Computed values

## PdAuIn<sub>2</sub> (Fm-3m, no. 225), (110)-oriented surface, 4.7 Å film
hybrid DFT (HSE06) results
remark: doubtful
work function: 4.4 eV

## Y4PdCu2Zn, (11-20) film, about 7 Å thick ({110} on the underlying cubic axes), with Li for the outermost Cu
DFT-PBEsol results
work function: 3.5 eV

## Ti4In, (010) film, about 8 Å thick ({001} on the underlying tetragonal axes), with Tl for the outermost In
DFT-PBEsol results
work function: 4.0 eV

## Sc2NiAl (P4/mmm), (110) surface, 11.3 Å film
mBEEF results
work function: 3.8 eV

## NiTe (R3m), sheet, 1 layer
DFT (LDA) results
work function: 4.8 eV

## MgAuIn, (110) film, about 9 Å thick, with Ag for the outermost Au
vdW-DF3-opt1 results
work function: 4.2 eV

## PdCrO<sub>4</sub> (Cmmm, no. 65), (100)-oriented surface, 9.4 Å film
DFT (r2SCAN) results
work function: 7.2 eV

## ordered Hf<sub>0.2</sub>Ti<sub>0.8</sub>N (I4/mmm, no. 139), (110)-oriented surface, 4.3 Å film
DFT-PBEsol results
work function: 2.7 eV

## Ti<sub>2</sub>Pd<sub>2</sub>Sn (R-3m, no. 166), (0001)-oriented surface, 4.7 Å film
vdW-DF results
remark: doubtful
work function: 3.8 eV

## half-Heusler HfPtPb (F-43m), (110) surface, 11.3 Å film
DFT-PBEsol results
work function: 4.3 eV

## SnNi2Se3 (P-3m1), (0001) surface, 10.1 Å film
DFT (r2SCAN) results
work function: 4.7 eV

## In<sub>3</sub>Te (P4/mmm, no. 123), (110)-oriented surface, 11.1 Å film
HSE03 results
work function: 4.1 eV

## Y<sub>3</sub>C, (11-20) film, about 7 Å thick, with Lu for the outermost Y
DFT (r2SCAN) results
work function: 3.0 eV

## CaY<sub>2</sub>O<sub>2</sub> (I4/mmm, no. 139), (100)-oriented surface, 3.9 Å film
DFT (LDA) results
work function: 2.8 eV

## La5In3 (I4/mcm), (101) surface, 5.5 Å film
hybrid DFT (HSE06) results
work function: 2.9 eV

## Zr<sub>2</sub>TaSe<sub>6</sub>, neutral V<sub>Ta</sub> in a sheet, 36-atom cell
hybrid DFT (HSE06) results
work function: 6.0 eV